Q: What does r2SCAN+rVV10 give for the reaction Zr-O + H2 → Zr-H + H-O of one molecule with one Zr-O bond in amorphous Zr2Al2O7 (at one 2.21 Å bond picked as typical, with the attacked Zr bonded to 7 O, and the leaving O to 2 Al and 1 Zr at angles of 97° and 139° to the bond, before the molecule comes) (remark: a learned potential made the glass)?
A: The Bader charge of the attacked Zr is 2.68 e and the Bader charge of the leaving O is -1.58 e.